1. CoCu5Pt2 (space group No. 139), with the lattice vectors of CoPt2Ni5: r2SCAN meta-GGA (remark: doubtful) magnetic moment per atom 0.3 Bohr magnetons per atom